Calculated properties

| Crystal | Space group | Case | Functional | Remark | Result |
|---|---|---|---|---|---|
| gas-phase dissociation SbH2(NHtBu)⁺ → SbH2⁺ + NHtBu | - | - | ωB97M-V//ωB97X-D3(BJ) | not checked against measurements; the ion is at best metastable | dissociation energy at 0 K 3.15 eV |
| Re | P6<sub>3</sub>/mmc, #194 | self-supporting film (orientation (0001), thickness 0.22 nm), 1 atomic layer, 300 K, current along [11-20] | r²SCAN | not checked against measurements; the relaxation wasn't fully converged; magnetic here, unlike the bulk, perhaps spuriously | ballistic conductance per width (Fermi level shifted by -0.2 eV) 8.98 G₀/nm; ballistic conductance per width (Fermi level shifted by -0.1 eV) 9.08 G₀/nm; ballistic conductance per width (Fermi level shifted by +0.1 eV) 9.26 G₀/nm; ballistic conductance per width (Fermi level shifted by +0.2 eV) 9.33 G₀/nm |
| surface reaction Al(CH<sub>3</sub>)<sub>3</sub>* → Al(CH<sub>3</sub>)<sub>2</sub>* + CH<sub>3</sub>* on the (0001) facet of Ru precovered with 2.5 acac nm⁻² | - | 1.59 nm² cell, acac: acetylacetonate | harmonic transition-state theory on RPBE//rev-vdW-DF2 | an adsorbed state may be short-lived; the barrier may be too low, as DFT didn't follow the whole path; the saddle is mainly another motion than the bond's breaking; may be too fast, as any rise to the separated fragments isn't counted | log10 of the forward rate constant in s⁻¹ (200 °C) 7.1; log10 of the forward rate constant in s⁻¹ (300 °C) 8.0; log10 of the forward rate constant in s⁻¹ (400 °C) 8.6 |
| Nb<sub>3</sub>Al in amorphous form | - | melt-quenched | r²SCAN on PBEsol geometries | not fully relaxed; a learned potential made the glass | rough share of the projected density of states at the Fermi level (on Nb) 98 %; rough share of the projected density of states at the Fermi level (on Al) 2 % |
| decomposition of adsorbed HCOOH to adsorbed HCO and adsorbed OH on Mo(110) with 5.3 preadsorbed I atoms per nm² | - | 1.12 nm² cell | RPBE//rev-vdW-DF2 | not checked against measurements; the layer rearranges into a higher form than its reference, and a lower one may exist | reaction energy (each species adsorbed separately) -1.10 eV |
| a-InGaZnO<sub>4</sub> obtained at a quenching rate of 3 K ps⁻¹ | - | Zn atom (neighbours O at 1.91, 1.97 and 2.05 Å; H at 1.87 Å; nearest metal Zn at 3.12 Å; 1.87 Å from the defect) at an O vacancy holding one H (charge +1; as H on metal; the missing O was bonded to 2 In and 2 Zn; nearest metals Zn at 1.9 Å, In at 2.0 Å, Zn at 2.3 Å, In at 2.4 Å and Ga at 3.4 Å) | HSE06 ΔSCF on r²SCAN geometries | not checked against measurements; a learned potential made the glass; without the cell's charged background, about 0.2 eV higher per unit of positive charge | core-level Zn 2p binding-energy shift (relative to its element's mean in the defect-free film) 0.33 eV |
| gaseous BMe2(hfac)⁺ | - | doublet, cation of: (hexafluoroacetylacetonato)dimethylborane | ωB97X-D3(BJ) | - | Hirshfeld charge on the B atom 0.22 e; least positive Hirshfeld charge on one methyl ligand 0.15 e; most positive Hirshfeld charge on one methyl ligand 0.19 e; Hirshfeld charge on the hexafluoroacetylacetonato ligand 0.43 e; Hirshfeld spin population on the B atom 0.17; lowest Hirshfeld spin population on one methyl ligand 0.29 |
| AlN | - | sulfur-gallium pair (S<sub>N</sub>–Ga<sub>Al</sub>), charge +1, atom: Ga with 3 N at 1.90 to 1.91 Å and 1 S at 2.23 Å, part of the defect | HSE06 ΔSCF on r²SCAN geometries | such values missed their lab check, which had only other elements | core-level Ga 2p binding-energy shift (relative to Ga on Al's site at charge 0) 0.77 eV |
| amorphous In-Zn oxide (In:Zn = 1:5) | - | In atom (bonded to 6 O; to 5 O without the defect; 3.82 Å from the defect) at an O vacancy holding one H (charge +1; as H on metal; the missing O was bonded to 1 In and 3 Zn; nearest metals In at 2.0 Å, Zn at 2.1 Å, Zn at 2.3 Å, Zn at 3.1 Å and Zn at 3.2 Å) | r²SCAN | not checked against measurements; a learned potential made the glass; without the cell's charged background, about 0.2 eV higher per unit of positive charge; with the core hole its sign may differ | initial-state In 1s binding-energy shift (relative to its element's mean in the defect-free film) -0.12 eV; initial-state In 1s binding-energy shift (relative to the same atom without the defect) -0.21 eV |
| zinc-blende SiGe | F-43m, #216 | substitutional iridium on the silicon site, an ordered alloy, charge 0, spin 1/2, about C3v symmetry, nucleus: Ir with 4 Ge at 2.38 to 2.39 Å, part of the defect and with the most spin | PBEsol on HSE06 geometries | - | net spin on the atom (in its Voronoi cell) 0.157 electrons |
| scission of surface-bound Ru(PF<sub>3</sub>)<sub>4</sub> into surface-bound Ru(PF<sub>3</sub>)<sub>3</sub> and PF<sub>3</sub> on the Al/Ru termination of RuAl(110) | - | - | harmonic transition-state theory on optB88-vdW//rev-vdW-DF2 | the same calculation in rev-vdW-DF2 missed its lab check on barriers | log10 of the forward rate constant in s⁻¹ (200 °C) 8.4; log10 of the forward rate constant in s⁻¹ (300 °C) 9.2; log10 of the forward rate constant in s⁻¹ (400 °C) 9.7; log10 of the backward rate constant in s⁻¹ (300 °C, per site at unit coverages) 0.3 |
| Rh(111) (clean) | - | band of the antisymmetric C-H stretch of CH3 bonded to O (2 modes per cell) at the reacting site before the step OMe* + H* → MeOH (earlier: MeOH dissociates at a bond to H), 1.0 nm² cell | r²SCAN+rVV10 | not checked against measurements | infrared intensity (per cell, field normal to the surface) 0.0 km/mol |
| indium zinc oxide (amorphous, 5 In per 1 Zn) | - | O atom (bonded to 2 In and 2 Zn; 3.19 Å from the defect) at an O vacancy (charge +2; the missing O was bonded to 2 In and 1 Zn; nearest metals Zn at 2.3 Å, In at 2.3 Å, In at 2.5 Å, Zn at 3.0 Å and Zn at 3.1 Å) | LAK on r²SCAN geometries | such values missed their lab check; a learned potential made the glass | quadrupole coupling C_Q of ¹⁷O 2.80 MHz |
| amorphous In-Ga-Zn oxide (In:Ga:Zn = 1:4:1) | - | Ga atom (bonded to 5 O; 3.24 Å from the defect) at an O vacancy holding one H (charge +1; as H on metal; the missing O was bonded to 1 In, 1 Ga and 1 Zn; nearest metals Ga at 1.9 Å, In at 2.1 Å, Zn at 2.2 Å, Ga at 3.5 Å and Zn at 3.6 Å) | r²SCAN | such values missed their lab check; a learned potential made the glass | quadrupole coupling C_Q of ⁷¹Ga -10.8 MHz; field-gradient asymmetry η 0.73 |
| parallel-stacked MoSi<sub>2</sub>N<sub>4</sub> bilayer on the sliding path from AbBcBbA BcCaCcB to AbBcBbA CaAbAaC stacking | - | under a vertical pressure of 1 GPa, sites lettered from the bottom, anions in capitals | DFT-LDA | the same calculation in r2SCAN+rVV10 missed its lab check | width of a shear domain wall (Frenkel-Kontorova model) 6.57 nm |
| an O vacancy with added 2 H near the interface of SiO2 on Si0.75Ge0.25(110) strained to Si | - | 0.3 Å into the amorphous SiO2 from interface 1 | HSE | one site in one model; this method missed its lab check | isotropic Si-29 hyperfine coupling of the atom with the most spin (charge state -1) -289.3 MHz |
| bixbyite In2O3 | Ia-3 | Se on O's site, net spin 0 μB at charge +6 and 1 μB at charge +5 | HISS | it has rearranged away from the named sites; one charge is never the lowest (negative U); an unsure charge correction; one vibration describes it poorly; such values missed their lab check | Huang Rhys factor (charge +6, from the geometry of charge +5) 51; effective phonon energy (charge +6, along the +6/+5 configuration coordinate) 57 meV; effective phonon energy (charge +5, along the +6/+5 configuration coordinate) 31 meV |
| hydroxylated monoclinic HfO<sub>2</sub> (001) with a bridging OH density of 7.6 nm⁻² | - | reaction O-H* + O-SiH3* → (O)2SiH2* + H2 (later ligand exchange; following O-H* + SiH3(NiPr2) → O-SiH3* + HNiPr2; the grafted Si is bonded to one O of the surface), 1.06 nm² cell | r²SCAN+rVV10 | - | highest occupied level of the slab (before the step, relative to vacuum) -7.21 eV; lowest unoccupied level of the slab (before the step, relative to vacuum) -2.42 eV |
| TiAlN2 | I41/amd | Re migration by the interstitial mechanism, an ordered alloy | optB86b-vdW on r²SCAN geometries | not checked against measurements | migration barrier (in all three dimensions) 1.55 eV; solution energy at the highest saddle (against bulk Re) 12.37 eV |
| reaction [Pb(HSO<sub>4</sub>)(H<sub>2</sub>O)<sub>5</sub>]⁺ ⇌ [Pb(SO<sub>4</sub>)(H<sub>2</sub>O)<sub>3</sub>] + 2 H<sub>2</sub>O + H⁺ in aqueous solution | - | ligand, in any protonation state: sulfate | ωB97M-V/SMD//B3LYP-D4 with no outer waters and a literature proton hydration energy | this method missed its lab check; the method's mean absolute error on like measurements is 4.1 log units | pKa at 25 °C -5.3; standard Gibbs energy of reaction at 25 °C -30.4 kJ/mol |
| first transition state in the aqueous cleavage of the Ta-N bond of TaO(OH)2-NHTaO(OH)2 (a cluster model of the oxidised surface of a nitride of Ta) by HO2⁻ (keeping its O-O bond) | - | 3 further explicit waters, etchant at 1 mol/L, a path on which the metal first binds the new group; at this point: Ta-O forms | B3LYP-D4/C-PCM | - | Ta-N distance (bond to the leaving group) 2.199 Å; magnitude of the imaginary frequency 70 cm-1; Ta-O distance (forming bond) 3.285 Å; angle between the forming bond and the bond to the leaving group 87 degrees |
| free-standing (011) slab of polar orthorhombic (Pca21) Hf<sub>0.5</sub>Zr<sub>0.5</sub>O<sub>2</sub> with 8 cation layers | - | polar axis c, Hf and Zr in alternate planes, with 1 × (O added as a peroxide) on each face per 37 Å² cell, faces named by its polarization as cut | r²SCAN+rVV10 | not checked against measurements; the film left that phase as it relaxed, and what it became depends on the search | mean bond length of O bound to 3 cations (at the polarization's negative face) 2.11 Å; mean Bader charge of O bound to 3 cations (at the polarization's negative face) -1.30 e; mean bond length of peroxide O bound to 2 cations (at the polarization's negative face) 2.21 Å; mean Bader charge of peroxide O bound to 2 cations (at the polarization's negative face) -0.69 e |
| baddeleyite (ZrO<sub>2</sub>) | - | substitutional gold on the zirconium site, net spin 0 μB at charge +1 and 1 μB at charge 0 | HISS | one charge is never the lowest (negative U); the carrier changes its orbital on the way; one vibration describes it poorly; the host also self-traps holes; from an extrapolated curve; such barriers missed their lab check, and real ones can be far lower | Marcus capture barrier (hole capture at charge 0) 0.15 eV |
| a Si dangling bond (backed by two Si and one O) with added S near the interface of HfO2 on Si(001) | - | 0.5 Å into the Si from interface 1, the upper (001) face of Si against HfO2 | r²SCAN | one site in one model; a lower structure may be missing; the passivant also bonds to other atoms; the defect moves or rebonds away from this site; the same calculation in HSE06 missed its lab check | transition level above valence band of Si (+1/-1) 0.04 eV |